Simulation summary

Ba3Cu4P4 (P-3m1, No. 164) by HSEsol → density of electronic states g(E) within roughly 0.4 eV on either side of the Fermi level 0.326 states/eV per atom
Ti2CoAl2 (I4mm), neutral Al vacancy (12-fold site), 25-atom cell by r2SCAN+rVV10 → density of electronic states g(E) within roughly 0.4 eV on either side of the Fermi level 0.855 states/eV per atom
Nb3W2Mo (P4mm, No. 99) by HSE06 hybrid DFT → density of electronic states g(E) within roughly 0.4 eV on either side of the Fermi level 0.594 states/eV per atom
CuAl6 (I4/mmm, No. 139), substitutional silver impurity at the copper site, 1 in 5 by DFT (PBEsol) → density of electronic states g(E) within roughly 0.4 eV on either side of the Fermi level 0.345 states/eV per atom
Rh2AgAu3Zn6 (I4mm) by r2SCAN meta-GGA → density of electronic states g(E) within roughly 0.4 eV on either side of the Fermi level 0.248 states/eV per atom, G_Hill 40.27 GPa, Hill-averaged Young's modulus 110.2 GPa, alloy formation enthalpy from the P4/mmm parent compounds RhAu2Zn3 and RhAg2Zn3 -8.772 meV atom⁻¹, Voigt-Reuss-Hill Poisson ratio ν_VRH 0.369, vL (polycrystal) 3.998 km/s
HfZr7Au8In4 (Amm2) by r2SCAN meta-GGA → density of electronic states g(E) within roughly 0.4 eV on either side of the Fermi level 0.552 states/eV per atom, G_Hill 60.18 GPa, Hill-averaged Young's modulus 157.5 GPa, alloy formation enthalpy from the P42/mnm parent compounds Hf2Au2In and Zr2Au2In 0.148 meV atom⁻¹, Voigt-Reuss-Hill Poisson ratio ν_VRH 0.309, vL (polycrystal) 4.316 km/s
Ir (C2/m, No. 12), neutral iridium vacancy (site 1 of 2), 27-atom cell by DFT (PBEsol) → density of electronic states g(E) within roughly 0.4 eV on either side of the Fermi level 1.078 states/eV per atom
IrNi2AgO6 (R3, No. 146) by DFT (PBEsol) → density of electronic states g(E) within roughly 0.4 eV on either side of the Fermi level 0.706 states/eV per atom, spin polarization around the Fermi energy -9.85 %, max. atomic spin moment ms 1.025 μ_B
Sc4GaN3 (P63/mmc, No. 194) by MN15-L → density of electronic states g(E) within roughly 0.4 eV on either side of the Fermi level 0.200 states/eV per atom
Nb4AuZnC2 (P-6m2, No. 187), neutral niobium vacancy (site 2 of 2), 32-atom cell by r2SCAN meta-GGA → density of electronic states g(E) within roughly 0.4 eV on either side of the Fermi level 0.507 states/eV per atom
BaLaTi2O6 (P4/mmm, No. 123), neutral interstitial nitrogen atom, 30-atom cell by HSE06 hybrid DFT → density of electronic states g(E) within roughly 0.4 eV on either side of the Fermi level 0.173 states/eV per atom
Zr2BTe (P63/mmc, No. 194) by optB88-vdW → density of electronic states g(E) within roughly 0.4 eV on either side of the Fermi level 0.456 states/eV per atom
Pt2Si (I4/mmm), Rh substituting for Pt, 1 in 16 by HSE06 hybrid DFT (remark: doubtful: the cell's symmetry or starting geometry may have kept it from a lower structure) → density of electronic states g(E) within roughly 0.4 eV on either side of the Fermi level 0.342 states/eV per atom
AuSb (Pnma), (100) surface, 12.3 Å film by optB86b-vdW → density of electronic states g(E) within roughly 0.4 eV on either side of the Fermi level 0.463 states/eV per atom
Y2Pd4ZnSi3 (P-4m2, No. 115), substitutional cadmium impurity at the zinc site, 1 in 4 by r2SCAN+SOC → density of electronic states g(E) within roughly 0.4 eV on either side of the Fermi level 0.508 states/eV per atom
Y3GaN (R-3m), Al substituting for Ga, 1 in 7 by DFT (PBEsol) → density of electronic states g(E) within roughly 0.4 eV on either side of the Fermi level 0.362 states/eV per atom
SnSi4C2Ge3 (Cm, No. 8), substitutional aluminum impurity at the silicon site (next to 2 C), 1 in 12 by optB88-vdW → density of electronic states g(E) within roughly 0.4 eV on either side of the Fermi level 0.117 states/eV per atom
damiaoite (PtIn2), substitutional magnesium impurity at the indium site, 1 in 16 by r2SCAN+SOC → density of electronic states g(E) within roughly 0.4 eV on either side of the Fermi level 0.396 states/eV per atom
Zr4O (R-3) by TM → density of electronic states g(E) within roughly 0.4 eV on either side of the Fermi level 0.678 states/eV per atom
Ti2Ni2Ag (P4/mbm, No. 127), substitutional zirconium impurity at the titanium site, 1 in 12 by GAM → density of electronic states g(E) within roughly 0.4 eV on either side of the Fermi level 1.040 states/eV per atom
1T-NbSe2, substitutional lead impurity at the niobium site, 25% Pb by HSE06 hybrid DFT → density of electronic states g(E) within roughly 0.4 eV on either side of the Fermi level 0.280 states/eV per atom
PtTeSe4, nanosheet by DFT (PBEsol) → density of electronic states g(E) within roughly 0.4 eV on either side of the Fermi level 0.173 states/eV per atom
Ca6Pd5Ag (Cmmm, No. 65), neutral calcium vacancy (next to 2 Ag, 6 Ca and 6 Pd), 36-atom cell by HSE06 hybrid DFT → density of electronic states g(E) within roughly 0.4 eV on either side of the Fermi level 0.316 states/eV per atom
NbB2 (P-3m1, No. 164) by AM05 → density of electronic states g(E) within roughly 0.4 eV on either side of the Fermi level 0.342 states/eV per atom